DFT results

SiS2-type BeCl2 (+3% uniaxial strain along [001]) was studied in r²SCAN+D3(BJ), where its maximum distance from Be to its first-shell neighbors equals 2.037 Å and its average transverse strain equals -0.464 %. trigonal Ga3NPAs (space group P3m1) was studied in PBEsol, where its lowest zone-centre optic mode frequency (negative when imaginary) equals 58.06 1/cm. A sheet of Zr2S2SeTe was studied in PBE (remark: doubtful: the gap is so narrow that the bands may be inverted), where its CBM effective mass equals 0.46 mₑ. Within MACE-MPA-0 (machine-learned potential), tetragonal ordered Ge0.1Si0.9 (space group I-4m2) (remark: without LO-TO splitting) is found to have a top zone-centre optical mode of 417 1/cm. wurtzite CdS was studied in r²SCAN (remark: doubtful: it includes the strain energy of another functional's geometry), where its total energy per atom referenced to the zinc-blende (B3) structure equals -2.49 meV per atom. Within PBEsol, tetragonal Ti2KCP (space group P4mm) is found to have an enthalpy of formation of -0.44 eV per atom. monoclinic gold indium antimonide (Au2InSb) (space group P21/m) was studied in MACE-MPA-0 (machine-learned potential) (remark: without LO-TO splitting), where its top zone-centre optical mode equals 132 1/cm. Within PBE+U, orthorhombic iron gallium oxide (Fe2GaO4) (space group Imma) is found to have an atomic volume of 11.0 A^3/atom. Within PBEsol, monoclinic In2GeSiO7 (space group Cm) (+1% uniaxial strain along [010]) is found to have a computed smallest valence-to-conduction band gap at the same k-point of 2.443 eV. Within PBE, CsCl-type CoSi (space group Pm-3m) is found to have an atomic volume of 10.8 A^3/atom. Within GFN1-xTB (tight binding), CuAu-ordered Al0.5Ga0.5As (remark: without LO-TO splitting) is found to have a top zone-centre optical mode of 328 1/cm. Within PBE, zinc-blende BP (space group F-43m) is found to have a bulk modulus K of 161 GPa. When BP (F-43m) is measured, the bulk modulus is 169 GPa. monoclinic AlInNSb (space group Pm) was studied in PBE+D3(BJ), where its d_min(N–first shell) equals 1.872 Å and its maximum distance from N to its first-shell neighbors equals 1.936 Å. Ga2AlN3 (space group P3m1) (P3m1 order with 17% unlike pairs) was studied in WC, where its atomic volume equals 11.2 A^3/atom. Within WC, tetragonal ordered Ga0.5Al0.5P (space group P-4m2) (+1.5% uniaxial strain along [100]) is found to have an energy relative to the unstrained structure of 1.841 meV per atom and a tension-positive uniaxial stress of 1.920 GPa. tetragonal Ta-Al compound TaAl (space group P4/mmm) was studied in SevenNet-0 (machine-learned potential), where its atomic volume equals 16.7 A^3/atom.